HISS gives missing O atom with N added, near the boundary of amorphous HfO₂ on amorphous InGaZn₄O₇ (at a depth of 0.9 Å in amorphous InGaZn₄O₇ from interface 2) (remark: one site in one model; a nearby site is lower; a lower state of another sort isn't counted; a lower structure may be missing; the defect moves or rebonds away from this site; includes a wider rearrangement of the stack; not checked against measurements) a binding energy (positive if bound) relative to a free N atom (Fermi level at mid-gap of amorphous InGaZn4O7) of 7.25 eV.